SmYO₂Br₂ (Imma), biaxial ε_∥ = +0.5%, (001) plane by r2SCAN+D3(BJ) (remark: doubtful) → elastic strain energy 0.427 meV per atom
SbS₂ (C2/m), biaxial ε_∥ = +0.5%, (001) plane by optB86b-vdW → elastic strain energy 0.279 meV per atom, mean biaxial stress (tension positive) 0.435 GPa
AuCuAl₂Se₄ (I-4), sheared by +1.12% between the [100] and [001] axes by rev-vdW-DF2 → elastic strain energy -0.032 meV per atom, σ_shear 0.146 GPa
MgHfN₂ (R-3m), -1.5% strain along the [0001] axis, no transverse cell relaxation by PET-OMAD-S (machine-learned potential) → elastic strain energy 2.893 meV per atom, uniaxial stress (+ tensile, − compressive) -5.572 GPa
TaTe₄ (P4/mcc), sheared by +1.12% between the [110] and [001] axes by DFT (LDA) → elastic strain energy 0.113 meV per atom, σ_shear 0.108 GPa
CsRb₂KH₄ (P4/mmm), (001) plane strained biaxially by -4.5%, remaining dimensions unchanged by PET-OMat-S (machine-learned potential) → elastic strain energy 11.95 meV per atom, mean biaxial stress (tension positive) -1.721 GPa
Ge3Si5 (P-4m2), +2.4% biaxial strain in the (110) plane by rev-vdW-DF2 → elastic strain energy 10.87 meV per atom, mean biaxial stress (tension positive) 3.273 GPa
Mg2Zn3Te5 (I-4m2), +1.5% uniaxial strain along [110] by r2SCAN+D4 → elastic strain energy 0.710 meV per atom, uniaxial stress (+ tensile, − compressive) 0.511 GPa